Computed values

r2SCAN+D3(BJ) gives SbAsSe4 (P-1) an E_form of -0.2 eV atom⁻¹.

PET-OMat-S (machine-learned potential) predicts that In2Ga4PSb5 (Cm) (remark: without LO-TO splitting) has a highest-frequency Γ mode without LO–TO splitting of 303 1/cm.

DFT (r2SCAN) gives KAlBiH (P3m1) a harmonic average of the effective mass of holes over crystal directions of 0.142 m₀, a VRH shear modulus G of 16.95 GPa, a Hill Young's modulus E_H of 41.55 GPa, an elastic stiffness c11 of 69.25 GPa and an elastic stiffness c12 of 20.36 GPa.

DFT (r2SCAN) predicts that HfV2SnS8 (P2/m) (spins alternating (001) planes) has a net magnetization of 0.0 μB/atom.

HSE06+D3 gives C2H6Zn (P21/c) (pressurized to 1 GPa) a calculated lowest direct bandgap of 5.664 eV.

DFT (r2SCAN) predicts that EuAuZn2Ge (I4mm) has an elastic stiffness c33 of 128.9 GPa, an elastic stiffness c44 of 38.04 GPa, a largest on-site spin moment of 6.823 μB, a Poisson's ratio (Hill) of 0.302, a v_L (polycrystal) of 3.719 km/s and a polycrystalline shear wave velocity of 1.982 km/s.

DFT (PBEsol) gives La2ZnPtO6 (C2/m) an E_form of -2.3 eV atom⁻¹.

MACE-MPA-0 (machine-learned potential) predicts that LiICl2 (P63/mmc) (remark: without LO-TO splitting) has a highest-frequency Γ mode without LO–TO splitting of 333 1/cm.